Task: estimate the DFT (LDA) result for the (11-20) facet of Zr₂CS MAX phase (thickness t = 5.1 Å) (remark: doubtful).
Answer: workfunction 3.5 eV

Task: estimate the DFT-PBEsol result for the (110) facet of tetragonal Nb₈In in I4/mmm (thickness t = 20.8 Å).
Answer: workfunction 4.7 eV

Q: What does DFT (LDA) give for the (100) facet of tetragonal NiAl₂ in I4/mmm (thickness t = 6.0 Å)?
A: The workfunction is 4.6 eV.

Q: What does r²SCAN+SOC give for the (10-10) surface of PdPtGe in P63mc (7.1 Å film)?
A: The workfunction is 4.6 eV.

Q: What does DFT-HSE06 give for the (110) facet of orthorhombic W₂PtPd₃ in Pmm2 (thickness t = 4.5 Å)?
A: The workfunction is 5.0 eV.

Q: What does DFT (LDA) give for the (010) surface of Fe3Ni4 in Immm (8.8 Å film)?
A: The workfunction is 4.5 eV.

Task: estimate the DFT-r2SCAN result for the (10-10) facet of rhombohedral PdGaO₂ in R-3m (thickness t = 8.4 Å).
Answer: workfunction 5.7 eV

Task: estimate the DFT-PBEsol result for a film with its surfaces parallel to the (110) planes of La₃Ag₂Zn (around 11 Å thick, {110} surface in the parent cubic setting).
Answer: workfunction 2.9 eV

Q: What does DFT-PBEsol give for the (100) surface of Nb5In2 in C2/m (5.0 Å film)?
A: The workfunction is 3.8 eV.

Task: estimate the mBEEF result for the (100) facet of tetragonal ZrPS in P4/nmm (thickness t = 8.9 Å).
Answer: workfunction 4.4 eV

Task: estimate the HISS result for the (10-10) facet of hexagonal Sc₆ZnTe₂ in P-62m (thickness t = 13.3 Å).
Answer: workfunction 3.3 eV

Q: What does DFT-r2SCAN give for the (100) facet of tetragonal TiV₃ in P4/nmm (thickness t = 4.5 Å)?
A: The workfunction is 3.6 eV.

Q: What does DFT-PBEsol give for the (11-20) facet of rhombohedral MgSc₂Hf in R-3m (thickness t = 11.1 Å)?
A: The workfunction is 3.3 eV.

Task: estimate the AM05 result for the (001) facet of monoclinic TiVO₄ in C2/m (thickness t = 18.5 Å).
Answer: workfunction 5.0 eV

Q: What does DFT-r2SCAN give for a film with its surfaces parallel to the (001) planes of ScHfAg (~12 Å slab cut parallel to {001} of the tetragonal parent structure, with Li occupying the outermost Sc sites)?
A: The workfunction is 3.6 eV.

Task: estimate the MS0 result for the (110) facet of tetragonal Mg₃IrAu₂ in P4/mmm (thickness t = 6.6 Å).
Answer: workfunction 4.3 eV